DFT results

harmonic transition-state theory on RPBE//rev-vdW-DF2 predicts that the reaction Ru(acac)2(CO)* → Ru(acac)(CO)* + acac* on Ru(10-11) (acac: acetylacetonate) (remark: the barrier may be too low, as DFT didn't follow the whole path) has a decadic logarithm of the forward rate coefficient in s⁻¹ at 200 °C of 10.7, a decadic logarithm of the forward rate coefficient in s⁻¹ at 300 °C of 11.2, a decadic logarithm of the forward rate coefficient in s⁻¹ at 400 °C of 11.5 and a lg(k_rev/s⁻¹) at 300 °C, site-normalised, unit coverages of 4.6.
harmonic transition-state theory on rev-vdW-DF2 gives the reaction NH3* → NH2* + H* on Mo(110) precovered with 2.7 CH2CHCH2 per nm² (1.12 nm² cell) (remark: this method missed its lab check on clean surfaces' barriers; the barrier may be too high, as the path starts above the reactants' lowest state) a decadic logarithm of the forward rate coefficient in s⁻¹ at 200 °C of 5.4, a decadic logarithm of the forward rate coefficient in s⁻¹ at 300 °C of 6.6, a decadic logarithm of the forward rate coefficient in s⁻¹ at 400 °C of 7.5 and a lg(k_rev/s⁻¹) at 300 °C, site-normalised, unit coverages of -2.2.
harmonic transition-state theory on r²SCAN+rVV10//rev-vdW-DF2 gives the H-elimination step cyclo[CH2CH2CH2CH2CH2]* → cyclo[CH2CH2CH2CH2CH]* + H* on an Rh(211) slab (remark: the same calculation in rev-vdW-DF2 missed its lab check on barriers; the slab's lower magnetic state isn't used) a decadic logarithm of the forward rate coefficient in s⁻¹ at 200 °C of 10.7, a decadic logarithm of the forward rate coefficient in s⁻¹ at 300 °C of 11.0, a decadic logarithm of the forward rate coefficient in s⁻¹ at 400 °C of 11.2, a lg(k_rev/s⁻¹) at 300 °C, site-normalised, unit coverages of 5.3 and a log10 of the reactive sticking coefficient at 300 °C of 0.0.
harmonic transition-state theory on optB88-vdW//rev-vdW-DF2 predicts that the reaction Al(hfac)* → Al* + hfac* on Ir(111) (hfac: hexafluoroacetylacetonate) (remark: the same calculation in rev-vdW-DF2 missed its lab check on barriers) has a decadic logarithm of the forward rate coefficient in s⁻¹ at 200 °C of -4.1, a decadic logarithm of the forward rate coefficient in s⁻¹ at 300 °C of -1.2, a decadic logarithm of the forward rate coefficient in s⁻¹ at 400 °C of 0.9 and a lg(k_rev/s⁻¹) at 300 °C, site-normalised, unit coverages of 11.0.